DFT results

P2 Pr3 Pt1 [Cmcm] by r2SCAN meta-GGA -> crystallographic density D$_{x}$ 7.22 g/cm3, electronic DOS g(E$_{F}$) 0.377 per eV per atom